First-principles data

The ruthenium interstitial in Si (charge -1, spin 1/2, about D2d symmetry, nucleus: Si with 4 Si at 2.36 Å, 6.09 Å from the atom with the most spin, mean of 8 alike) was studied in PBEsol on HSE06 geometries (remark: the isotropic part lacks core polarization), where its A_iso(²⁹Si) equals 1.80 MHz and its anisotropic ²⁹Si hyperfine constant b (A∥ = a + 2b) equals -0.50 MHz.